First-principles data

* CdInAlO4 (space group R3m), neutral In vacancy, 28-atom cell, from the pure elements: DFT (PBEsol) defect formation enthalpy ΔHf 8.49 eV
* FeB-type TiSi (space group Pnma), (100) surface, 12.8 Å film: DFT (PBEsol) work function φ 2.66 eV
* hexagonal AgCo (space group P-6m2), (11-20)-oriented surface, 8.0 Å film: PET-OMat-S (machine-learned potential) γ_surf 0.85 J/m²
* PtNiAl2 (space group I4/mmm), Ga substituting for Pt, 1 in 8: DFT (r2SCAN) lattice parameter a 4.134 Å, c 12.43 Å, avg. dopant–NN distance (14 neighbors) 2.791 Å, relative variation of the volume per atom 0.383 %
* HfZrO4 (space group P21/c), (001) surface, 8.0 Å film: HSE06@PBE EA 2.36 eV
* hexagonal CoRh (space group P-6m2): DFT (PBEsol) density of states within about 0.2 eV of the Fermi energy 1.241 states/eV per atom, ⟨vF⟩ 3.369 10⁵ m/s, spin polarization around the Fermi energy -3.32 %, maximum site-projected spin moment 1.829 μ_B
* monoclinic ordered GaP0.8As0.2 (space group Cm): GLLB-SC calculated smallest valence-to-conduction band gap at the same k-point 2.615 eV; vs lab value: GaP0.8As0.2 (alloy, F-43m): smallest direct gap = 2.44 eV (polycrystal, 1e+17 carriers per cm³, 300 K, electroreflectance)
* tetrataenite (FeNi), (110)-oriented surface, 7.0 Å film: DFT (PBEsol) (remark: doubtful) spin polarization around the Fermi energy -65.12 %
* orthorhombic Zn2CrTe3 (space group Imm2), (010)-oriented surface, 13.2 Å film: DFT (PBE) work function φ 4.79 eV
* rock-salt ThN (space group Fm-3m): DFT (LDA) density of states within about 0.4 eV of the Fermi energy 0.441 states/eV per atom
* orthorhombic ordered NbAs0.5P0.5 (space group Imm2): DFT (PBE) lattice parameter a 3.385 Å, b lattice parameter 3.430 Å, c 11.59 Å, calculated density 7.197 g/cc, average nearest-neighbor distance 2.565 Å, minimum atomic pair distance r_min 2.537 Å
* thortveitite (Sc2Si2O7) (space group C2/m), (110) surface, 5.1 Å film: DFT (PBEsol) ionization potential (IP) 6.99 eV
* orthorhombic Sn2Nb (space group Fddd), (010)-oriented surface, 9.9 Å film: DFT (LDA) density of states within about 0.2 eV of the Fermi energy 0.679 states/eV per atom
* trigonal ordered NbS1.5Se0.5 (space group P3m1), neutral missing Se atom, 24-atom cell, from the pure elements: optB88-vdW (remark: doubtful: it includes the strain energy of another functional's geometry) defect formation enthalpy ΔHf 1.85 eV
* cubic zinc fluorozirconate, O-for-F substitution, 16.7% O: DFT (PBEsol) net spin magnetic moment per cell 1 μ_B, maximum site-projected spin moment 0.509 μ_B
* SnPtS4 (space group Imma): DFT (LDA) conduction-band effective mass 0.42 m_0